When the reaction O-H* + Ru(EtCp)(dmpd) → O-Ru(EtCp)* + Hdmpd (Ru(EtCp)(dmpd) = (2,4-dimethylpentadienyl)(ethylcyclopentadienyl)ruthenium) at a full inhibitor layer of bis(dimethylamino)dimethylsilane (bound by SiMe2(NMe2)2 + H* → SiC4H12N* + C2H7N; 2.1 per nm²) on amorphous SiO2 with 4.1 OH per nm² (1.45 nm² cell) is calculated with r²SCAN+rVV10 (remark: one patch of a glass that a learned potential made; the slab has a lower form), the reacting H-C distance at the transition state is 1.33 angstrom, the reacting Ru-O distance at the transition state is 3.27 angstrom, the reacting O-H distance at the transition state is 1.54 angstrom, the reacting ruthenium–carbon distance at the transition state, shortest of 5 is 2.15 angstrom and the longest of the 5 reacting Ru–C distances at the transition state is 2.26 angstrom.
When the reaction O-H* + Ru(tmm)(CO)3 → O-Ru(CO)3(tmm·H)* (Ru(tmm)(CO)3 = tricarbonyl(trimethylenemethane)ruthenium) at a full inhibitor layer of bis(dimethylamino)dimethylsilane (bound by SiMe2(NMe2)2 + H* → SiC4H12N* + C2H7N; 1.7 per nm²), less one molecule per cell, on amorphous HfO2 with 6.7 OH per nm² (1.19 nm² cell) is calculated with r²SCAN+rVV10 (remark: one patch of a glass that a learned potential made), the reacting H-C distance at the transition state is 1.22 angstrom, the reacting Ru-O distance at the transition state is 3.16 angstrom, the reacting O-H distance at the transition state is 1.60 angstrom and the reacting Ru-C distance at the transition state is 2.47 angstrom.
When the reaction N-H* + Ru(tmm)(CO)3 → N-Ru(CO)3(tmm·H)* (Ru(tmm)(CO)3 = tricarbonyl(trimethylenemethane)ruthenium) at a full inhibitor layer of butyltrihydroxysilane (bound by Si(nBu)(OH)3 + NH2* → SiC4H11O3* + NH3; 3.4 per nm²), less one molecule per cell, on amorphous Si3N4 with surface densities of 4.3 NH2 and 4.3 NH per nm² (1.16 nm² supercell) is calculated with r²SCAN+rVV10 (remark: one patch of a glass that a learned potential made; the reference layer relaxed to a lower form; the slab has a lower form), the reacting H-C distance at the transition state is 1.33 angstrom, the reacting Ru-N distance at the transition state is 2.29 angstrom, the reacting N-H distance at the transition state is 1.35 angstrom and the reacting Ru-C distance at the transition state is 3.26 angstrom.
When the reaction O-H* + Ru(tmm)(CO)3 → O-Ru(CO)3(tmm·H)* (Ru(tmm)(CO)3 = tricarbonyl(trimethylenemethane)ruthenium) at a full inhibitor layer of aniline (bound by aniline + OH* → C6H6N* + H2O; 3.8 per nm²), less one molecule per cell, on disordered RuO2 layer on Ru(0001), with 3.8 OH per nm² (a model of ruthenium's native oxide) (1.57 nm² supercell) is calculated with r²SCAN+rVV10 (remark: one patch of a glass that a learned potential made), the reacting H-C distance at the transition state is 1.35 angstrom, the reacting Ru-O distance at the transition state is 2.14 angstrom, the reacting O-H distance at the transition state is 1.22 angstrom and the reacting Ru-C distance at the transition state is 3.29 angstrom.